Simulation summary

[DFT (r2SCAN)] AgTa3O8 in Ibam, neutral O vacancy, O-rich: ΔEf = 4.61 eV
[r²SCAN+rVV10] Tl2SbSe in P4/mmm: net spin moment = 0.00 Bohr magnetons per atom
[DFT (r2SCAN)] TaNiB in Cmcm: theoretical density = 12.59 g/cm3, energy above the convex hull of competing phases = 27 meV per atom, D(EF) = 0.34 per eV per atom
[hybrid DFT (HSE06)] CaIn2Se4 in Cccm: theoretical band gap = 2.47 eV
[DFT (r2SCAN)] Ca4Ag3Sn in R-3m: volume = 25.8 Å³/atom
[DFT (r2SCAN)] Fe8Ga in R-3 (remark: 34% if the elements aren't told apart): area fraction of the dominant facet family in the Wulff shape = 18 %
[HSEsol] Ga8Al8As8P7N in P1: net spin moment = 0.00 Bohr magnetons per atom
[r²SCAN+rVV10] K2NiF4-type Sr2ZrO4, (001) facet: VBM depth below vacuum = 4.52 eV